Simulation summary

Hf3ScGe4Sb4 (I4mm)
functional: GGA-PBEsol
average volume per atom: 20 Å3/atom

Ca3Al2Si2(0 1 0) slab (Immm, no. 71), 11.1 Å film
functional: DFT-LDA
remark: doubtful: it includes the strain energy of another functional's geometry
surface formation energy: 1.0 J/m2